Simulation summary

Task: estimate the transition-state theory on rev-vdW-DF2//r²SCAN+rVV10 result for the reaction Hf(NMe2)4 → Hf(NMe2)3* + NMe2* (Hf(NMe2)4 = tetrakis(dimethylamido)hafnium) at a full inhibitor layer of (diethylamino)trimethylsilane (bound by SiMe3(NEt2) → SiC7H18N* + ½ H2; 2.0 per nm²) on bare W(110) (1.48 nm² cell, gas at 10 Pa) (remark: not checked against measurements; an unconfirmed saddle; its electronic state is in doubt; other bonds change too; the inhibitors move aside, over an unknown barrier; the product can fall back, so it assumes a further step that takes 1 s; with estimated vibrations).
Answer: log10 of the net rate per site in s⁻¹ at 150 °C, ignoring competing reactions -32.1, log10 of the net rate per site in s⁻¹ at 250 °C, ignoring competing reactions -29.8 and log10 of the net rate per site in s⁻¹ at 350 °C, ignoring competing reactions -28.1

Q: What does rev-vdW-DF2 give for CH₂OH surface species on an MoSi₂(112) slab (tetragonal, Si-terminated)?
A: The d(C_ads–Si_surf), shortest is 1.93 Å, the maximum C-H bond length within the adsorbate is 1.11 Å, the d_C–O of the adsorbed species is 1.42 Å and the d_O–H of the adsorbed species is 0.98 Å.